Computed values

Task: estimate the r2SCAN+rVV10 result for C20H12ClNO4S [P-1].
Answer: mean Bader charge (C) 0.25 e, mean Bader charge (H) 0.09 e, mean Bader charge (O) -1.20 e, mean Bader charge (N) -1.30 e, mean Bader charge (S) 0.29 e and mean Bader charge (Cl) -0.27 e

Q: What does r²SCAN give for RbCuPdS5 [P2_1/m]?
A: The mean Bader charge (Rb) is 0.83 e, the mean Bader charge (Cu) is 0.55 e, the mean Bader charge (Pd) is 0.30 e and the mean Bader charge (S) is -0.34 e.

Q: What does r2SCAN+U+rVV10 give for CoSeO3·H2O [P2_1/c]?
A: The mean Bader charge (Co) is 1.46 e, the mean Bader charge (H) is 0.63 e, the mean Bader charge (Se) is 2.04 e and the mean Bader charge (O) is -1.19 e.

Task: estimate the r²SCAN result for ScMgAl [P63/mmc].
Answer: mean Bader charge (Sc) 1.27 e, mean Bader charge (Mg) 1.42 e and mean Bader charge (Al) -2.68 e

Task: estimate the r²SCAN result for Ca2HgPb [Fm-3m].
Answer: mean Bader charge (Ca) 1.36 e, mean Bader charge (Hg) -1.02 e and mean Bader charge (Pb) -1.70 e

Task: estimate the r2SCAN+rVV10 result for NaB6C6N12H30I [R-3].
Answer: mean Bader charge (Na) 0.89 e, mean Bader charge (B) 1.99 e, mean Bader charge (C) 0.59 e, mean Bader charge (N) -1.39 e, mean Bader charge (H) 0.03 e and mean Bader charge (I) -0.69 e

Q: What does r²SCAN give for LaCoN [P4_2/mmc]?
A: The mean Bader charge (La) is 1.61 e, the mean Bader charge (Co) is -0.02 e and the mean Bader charge (N) is -1.59 e.

Task: estimate the r²SCAN result for Zr3Rh2PdZnAl2 [Amm2].
Answer: mean Bader charge (Zr) 1.60 e, mean Bader charge (Rh) -2.27 e, mean Bader charge (Pd) -2.37 e, mean Bader charge (Zn) -0.23 e and mean Bader charge (Al) 1.18 e

Q: What does r²SCAN give for Co3CuAl4 [P4/mmm]?
A: The mean Bader charge (Co) is -2.12 e, the mean Bader charge (Cu) is -1.31 e and the mean Bader charge (Al) is 1.92 e.

Q: What does r²SCAN give for Li2PaUN4 [I-4m2]?
A: The mean Bader charge (Li) is 0.88 e, the mean Bader charge (Pa) is 2.56 e, the mean Bader charge (U) is 2.41 e and the mean Bader charge (N) is -1.68 e.

Q: What does r2SCAN+rVV10 give for Ca4CeTh3As8 [R-3m]?
A: The mean Bader charge (Ca) is 1.45 e, the mean Bader charge (Ce) is 1.68 e, the mean Bader charge (Th) is 2.01 e and the mean Bader charge (As) is -1.69 e.

Task: estimate the r2SCAN+rVV10 result for CsLiSrI4 [P2_1/m].
Answer: mean Bader charge (Cs) 0.84 e, mean Bader charge (Li) 0.88 e, mean Bader charge (Sr) 1.57 e and mean Bader charge (I) -0.82 e

Task: estimate the r2SCAN+rVV10 result for KNa5Te3 [Cmcm].
Answer: mean Bader charge (K) 0.82 e, mean Bader charge (Na) 0.82 e and mean Bader charge (Te) -1.63 e

Task: estimate the r²SCAN result for ScMoB4 [P6/mmm].
Answer: mean Bader charge (Sc) 1.52 e, mean Bader charge (Mo) 1.08 e and mean Bader charge (B) -0.65 e

Task: estimate the r2SCAN+rVV10 result for NaHg2InS4 [I-42m].
Answer: mean Bader charge (Na) 0.85 e, mean Bader charge (Hg) 0.59 e, mean Bader charge (In) 1.35 e and mean Bader charge (S) -0.85 e

Q: What does r²SCAN give for SrIrZn2 [Cmcm]?
A: The mean Bader charge (Sr) is 1.36 e, the mean Bader charge (Ir) is -1.45 e and the mean Bader charge (Zn) is 0.04 e.

Q: What does r²SCAN give for FeCo14Ge [P4/mmm]?
A: The mean Bader charge (Fe) is 0.29 e, the mean Bader charge (Co) is -0.01 e and the mean Bader charge (Ge) is -0.09 e.

Q: What does r²SCAN give for W3RhB3 [Cmcm]?
A: The mean Bader charge (W) is 0.90 e, the mean Bader charge (Rh) is -0.68 e and the mean Bader charge (B) is -0.67 e.

Q: What does r²SCAN give for Mg6PdAg5 [P2/m]?
A: The mean Bader charge (Mg) is 1.56 e, the mean Bader charge (Pd) is -1.99 e and the mean Bader charge (Ag) is -1.47 e.

Q: What does r²SCAN give for Mg30ZnNbO32 [P4/mmm]?
A: The mean Bader charge (Mg) is 1.74 e, the mean Bader charge (Zn) is 1.32 e, the mean Bader charge (Nb) is 1.38 e and the mean Bader charge (O) is -1.72 e.

Q: What does r²SCAN give for HfZrCTe [P6_3mc]?
A: The mean Bader charge (Hf) is 1.75 e, the mean Bader charge (Zr) is 1.66 e, the mean Bader charge (C) is -2.25 e and the mean Bader charge (Te) is -1.16 e.

Q: What does r2SCAN+rVV10 give for Cs2IrBr2F4 [I4/mmm]?
A: The mean Bader charge (Cs) is 0.90 e, the mean Bader charge (Ir) is 1.73 e, the mean Bader charge (Br) is -0.44 e and the mean Bader charge (F) is -0.66 e.

Task: estimate the r²SCAN result for CrBe12 [I4/mmm].
Answer: mean Bader charge (Cr) 0.47 e and mean Bader charge (Be) 1.07 e

Task: estimate the r²SCAN result for YAu3Ga [Pnma].
Answer: mean Bader charge (Y) 1.84 e, mean Bader charge (Au) -0.75 e and mean Bader charge (Ga) 0.42 e

Task: estimate the r²SCAN result for MgTaPd4 [C2/m].
Answer: mean Bader charge (Mg) 1.59 e, mean Bader charge (Ta) 1.36 e and mean Bader charge (Pd) -0.74 e

Q: What does r2SCAN+rVV10 give for Ac2NCl3 [Ibam]?
A: The mean Bader charge (Ac) is 2.14 e, the mean Bader charge (N) is -1.84 e and the mean Bader charge (Cl) is -0.81 e.

Q: What does r²SCAN give for ScZr3C4 [P2/c]?
A: The mean Bader charge (Sc) is 1.74 e, the mean Bader charge (Zr) is 2.00 e and the mean Bader charge (C) is -1.93 e.

Q: What does r²SCAN give for PtAgAu2 [P4/mmm]?
A: The mean Bader charge (Pt) is -0.09 e, the mean Bader charge (Ag) is 0.22 e and the mean Bader charge (Au) is -0.07 e.

Task: estimate the r2SCAN+rVV10 result for Tm2YbSe4 [Pnma].
Answer: mean Bader charge (Tm) 1.89 e, mean Bader charge (Yb) 1.55 e and mean Bader charge (Se) -1.33 e

Q: What does r2SCAN+U give for PuBrF2 [Cmcm]?
A: The mean Bader charge (Pu) is 2.27 e, the mean Bader charge (Br) is -0.68 e and the mean Bader charge (F) is -0.80 e.

Q: What does r²SCAN give for KNaNdNbO5 [P4/nmm]?
A: The mean Bader charge (K) is 0.85 e, the mean Bader charge (Na) is 0.87 e, the mean Bader charge (Nd) is 2.24 e, the mean Bader charge (Nb) is 2.70 e and the mean Bader charge (O) is -1.33 e.

Q: What does r2SCAN+U give for SnMoF6 [P-1]?
A: The mean Bader charge (Sn) is 1.74 e, the mean Bader charge (Mo) is 2.64 e and the mean Bader charge (F) is -0.73 e.